Simulation summary

When a sheet of Ta2TiPt2Se10 in Cm (1 layer) is calculated with HSE06+D3(BJ), the work function is 5.2 eV.
We ran r²SCAN on the neutral calcium self-interstitial in cubic Ca6 Se8 Zr1 in Fm-3m (simulation box of 30 atoms) (remark: doubtful: the moment doesn't fit the electron count, so bands are partly filled on this k-mesh) and found that its net spin moment of the cell is 1.678 μB and its largest spin moment on one atom is 0.685 μB.
We ran HSE on V3Mo3Al in P-1 (remark: doubtful: it includes the strain energy of another functional's geometry) and found that its energy of formation is -0.2 eV per atom.
We ran GGA-PBEsol on monoclinic F6 Lu1 Rb3 in C2/m and found that its shear modulus (Hill average) is 7.23 GPa, its Young's modulus (Hill average) is 20.10 GPa, its Poisson's ratio (Hill average) is 0.390, its longitudinal speed of sound in a polycrystal is 3.004 km/s and its transverse speed of sound in a polycrystal is 1.276 km/s.
When the (11-20) surface plane of rhombohedral Ag1 Al4 Ge2 Y1 in R-3m (film 4.2 angstroms in thickness) is calculated with MACE-MPA-0 (machine-learned potential), the surface energy is 0.8 J/m².
When the (010) surface plane of orthorhombic Co1 V5 in Cmmm (film 6.1 angstroms in thickness) is calculated with GGA-PBEsol, the work function is 4.9 eV.
When gallium substituting for antimony in cubic Ni2 Sb1 Sc1 in Fm-3m (1-in-8 replacement) is calculated with optB88-vdW, the density of states within about 0.4 eV of the Fermi level is 0.560 states/eV per atom.
We ran r²SCAN on selenium substituting for sulfur (2-fold site) in tetragonal indium sulphide in I41md (1-in-18 replacement) and found that its lattice constant a is 7.307 Å, its lattice constant c is 11.55 Å, its mean distance from the doped site to its 2 nearest neighbours is 2.525 Å and its change in volume per atom is 0.226 %.
When orthorhombic Al3 Co7 Fe2 in Immm is calculated with GGA-PBEsol, the mean distance from Co to its 8 nearest neighbours is 2.432 Å.
We ran r²SCAN on a two-dimensional (2D) nanosheet of monoclinic Ge1 Sc1 Te3 in P21/m (1-layer) and found that its density of states within about 0.2 eV of the Fermi level is 0.349 states/eV per atom.
We ran HSE on the (11-20) surface plane of trigonal Cd1 S2 Te1 Zn2 in P3m1 (film 6.1 angstroms in thickness) and found that its ionization potential is 6.1 eV.
When the (110) surface plane of cubic Au1 In1 Sn1 in F-43m (film 9.3 angstroms in thickness) is calculated with HSE, the density of states within about 0.2 eV of the Fermi level is 0.262 states/eV per atom.
When the (100) surface plane of tetragonal Cu2 La1 in I41/amd (film 11.9 angstroms in thickness) is calculated with HSE (remark: doubtful: it includes the strain energy of another functional's geometry), the surface energy is 1.0 J/m².
When orthorhombic Bi3 La3 Sb1 Y1 in Amm2 is calculated with MVS, the density of states within about 0.4 eV of the Fermi level is 0.085 states/eV per atom.
We ran BEEF-vdW on triclinic Pb1 S1 Se3 Sn2 Zn1 in P1 (remark: doubtful: it includes the strain energy of another functional's geometry) and found that its energy of mixing from PbSn2ZnS4 and PbSn2ZnSe4 in the Cm structure is 6.170 meV/atom.
When BaZnP in C2/m is calculated with PBEsol+D3 (remark: doubtful: it includes the strain energy of another functional's geometry), the energy of formation is -0.7 eV per atom.